DFT results

According to r²SCAN, a Ga atom (neighbours O at 1.82, 1.86, 1.94 and 2.20 Å; nearest metal Zn at 2.92 Å; 1.7 Å from the defect) at an O vacancy (charge +1; the missing O was bonded to 1 In and 2 Ga; nearest metals Ga at 1.7 Å, Ga at 1.9 Å, In at 2.6 Å, Ga at 3.1 Å and Zn at 3.4 Å) in non-crystalline In–Ga–Zn oxide with [In]:[Ga]:[Zn] = 2:1:2 (remark: a learned potential made the glass; this form is never the stable one in HSE06) has a net s spin on the atom (in its PAW sphere) of 0.044 electrons, a net p spin on the atom (in its PAW sphere) of 0.061 electrons and a net d spin on the atom (in its PAW sphere) of 0.010 electrons. At the RPBE at r²SCAN's lattice level, carbon-site chlorine next to silicon-site vanadium in 4H-SiC (4H polytype, charge -1, Cs symmetry, atom: the defect's Cl, with 3 Si and 1 V as neighbours) shows a single-atom (Einstein) wavenumber (stiffest axis, with all other atoms held) of 293 cm-1.